Calculations on the etch step (*Ge)(*GeF)(*Si)SiF + F(g) → (*Ge)(*GeF)SiF2 + *Si• (F• breaking the Si-Si back bond) on Si0.5Ge0.5(100)-(2×1) slab with every dimer atom bonded to a single F (at a site where one Si atom starts bonded to F at 1.59, Si at 2.36, Ge at 2.39, Ge at 2.47 Å, 1.22 nm² cell) with r2SCAN+rVV10 (remark: its electronic state is in doubt; one random arrangement of the alloy; the etchant has already bound at the start; the saddle may be that of another motion) yield a silicon-fluorine distance in the transition-state geometry, for the bond that forms of 2.15 Å, a Si-Si distance at the transition state, a bond that the reaction breaks of 2.40 Å and a ν_imag of the transition state (lower bound) of 192 cm^-1.